DFT results

With DD-PBE0 on HSE06 geometries, we obtain for the H–vacancy complex (H_i–V_Si) in 4H-SiC (4H structure, spin-1 center with net charge -1, h site of the Si sublattice, roughly C_3v symmetry) a net spin on all the C atoms of 1.86 electrons, a net spin on all the H atoms of 0.04 electrons and a net spin on all the Si atoms of 0.10 electrons.